First-principles data

Within r²SCAN+U, perovskite YVO3 [No. 62] is found to have a volumetric mass density of 5.53 g/cc and an energy above the convex hull of competing phases of -48 meV/atom. In2SnO5 [P-1] was studied in r²SCAN+rVV10, where its volume equals 12.3 Å^3/atom. Within DFT (r2SCAN), MnP-type NiSi(001) (no spin) is found to have an E_surf of 1.91 J/m^2. Within DFT (r2SCAN), CuTiTaO5 [No. 14] is found to have a volume of 13.7 Å^3/atom. Within DFT (r2SCAN), Mg3MoN4 [No. 13] is found to have a ΔHf of -0.90 eV/atom. Within DFT (r2SCAN), RhAs3 [Im-3] is found to have an elastic shear modulus of 84 GPa and a Young's modulus of 207 GPa. Mn3GeTe [No. 129] was studied in r²SCAN+rVV10, where its volumetric mass density equals 5.57 g/cc, its energy above the convex hull of competing phases equals 47 meV/atom and its cohesive energy (E_coh) equals 3.69 eV/atom. Within DFT (r2SCAN), Be3ScN3 [No. 194] is found to have a magnetic moment of 0.00 Bohr magnetons per atom. Sr2RuO5 [No. 62] was studied in DFT (r2SCAN), where its ΔHf equals -2.16 eV/atom. Within r²SCAN+rVV10, Sc2TiSnO6 [P21/m] is found to have a magnetic moment of 0.00 Bohr magnetons per atom. Within DFT (r2SCAN), Cu3(PO4)2 [No. 14] is found to have a volumetric mass density of 4.39 g/cc, an energy above the convex hull of competing phases of 42 meV/atom and a cohesive energy (E_coh) of 4.79 eV/atom. Within DFT (r2SCAN), Ti2FeN [No. 166] is found to have a volume of 12.2 Å^3/atom. LiGdHfO4 [I-4m2] was studied in DFT (r2SCAN), where its maximum on-site magnetic moment equals 6.80 μB, its saturation magnetization equals 0.00 T and its energy advantage of parallel spin alignment over the best alternative arrangement equals -2 meV per magnetic atom. NiSe [No. 36] was studied in r²SCAN+rVV10, where its ΔHf equals -0.34 eV/atom. In experiments on NiSe (phase not stated), the formation enthalpy is -74.893 kJ/mol. Within DFT (PBEsol), La4Cu3In5 [No. 187] is found to have a magnetic moment of 0.00 Bohr magnetons per atom. Sr2VO4 [No. 139] was studied in r²SCAN+U, where its volumetric mass density equals 5.21 g/cc and its energy above the convex hull of competing phases equals -12 meV/atom.